DFT results

Calculations on an ordered monolayer of the carboxylic acid C13H26O2 (R-COOH → RCOO* + ½ H2, R = dodecyl) on clean copper (110) surface (grafting density 3.72 molecules/nm², 1 per simulation cell) with rev-vdW-DF2 (remark: this kind of calculation missed its lab check; such changes were mostly too negative; a thicker slab binds a little more weakly) yield a Φ_coated − Φ_uncoated of -0.31 eV. With optB88-vdW on rev-vdW-DF2 geometries, we obtain for an ordered monolayer of the carboxylic acid C11H5F17O2 (R-COOH → RCOO* + H*, R = 1H,1H,2H,2H-perfluorodecyl, H* on a surface anion) on clean hexagonal La2O3(0001) (grafting density 3.74 molecules/nm², 2 per simulation cell) (remark: this kind of calculation missed its lab check; such changes were mostly too negative; includes a rearrangement of the surface) a change in work function after coating, taken as the vacuum-level step with band bending neglected of 1.43 eV.